First-principles data

Ga_As centre near the interface of Al2O3-capped In0.5Ga0.5As(110), 0.7 Å into the In0.5Ga0.5As from interface 1, the upper (110) face of In0.5Ga0.5As against Al2O3, at a site bonded to 1 Al + 2 Ga + 1 In / HSE06 (remark: one site in one model) / net spin magnetic moment in charge state 0: 0.00 μB / minimum bond length at the Ga atom (Ga–O bond), charge state 0: 2.013 Å / Q(Ga) from IAO analysis, charge state 0: -0.04 e
a free-standing (101) film of 8 cation layers cut from polar orthorhombic (Pca21) ZrO2, polar axis c, 1×2 cell, with 3 × (F⁻ added on the positive face and O replaced by F on the negative face) per 74 Å² cell / one-shot HSE06 on r²SCAN+rVV10 orbitals and geometries (remark: not checked against measurements; includes the effect of the field from its faces' net charge; the bare film is only metastable) / formation energy per surface charge pair from the bare film and HF, with H2O as byproduct (negative values are favorable): -3.229 eV